First-principles data

Compound, System, Functional, Remark, Result
non-crystalline Ga₂O₃, "O atom (neighbours Ga at 1.81 Å (which has 4 O), Ga at 1.92 Å (4 O), Ga at 1.94 Å (5 O); H at 2.26 Å; 2.26 Å from the defect) at an O vacancy holding one H (charge -1; as H on metal; the missing O was bonded to 3 Ga; nearest metals Ga at 1.3 Å, Ga at 1.8 Å, Ga at 2.5 Å, Ga at 3.0 Å and Ga at 3.1 Å)", LAK on r²SCAN geometries, "such values missed their lab check; a learned potential made the glass; metals trap two of the electrons, and in HSE06 such forms are almost never as stable as charge +1; the sign means little, as η is near 1", ¹⁷O NMR quadrupolar coupling parameter C_Q -4.77 MHz; quadrupolar asymmetry parameter η_Q 0.91
amorphous In-Ga-Zn oxide (In:Ga:Zn = 2:1:1), "O atom (bonded to 2 Ga and 1 Zn; 3.62 Å from the defect) at interstitial H (charge +1; as a hydroxyl; nearest metals Zn at 2.4 Å, Ga at 2.5 Å, In at 2.7 Å, Zn at 2.8 Å and Ga at 3.1 Å)", LAK on r²SCAN geometries, such values missed their lab check; a learned potential made the glass, ¹⁷O NMR quadrupolar coupling parameter C_Q 4.44 MHz